DFT results

At the GGA-PBEsol level, the (001) surface of tetragonal hafnium titanium nitride Hf4TiN4 (I4/m, no. 87) (9.0 Å slab) shows a density of states N(E) averaged over approximately EF ± 0.2 eV of 0.413 states/eV per atom.

According to MS-B86bl, the (11-20) surface of trigonal titanium tungsten aluminum carbide Ti3WAl2C2 (P3m1, no. 156) (7.5 Å slab) has a work function of 3.24 eV.